According to DFT (PBEsol), AgBiGa2Te2 (I-4m2, No. 119) has a computed band gap of 0.0 eV.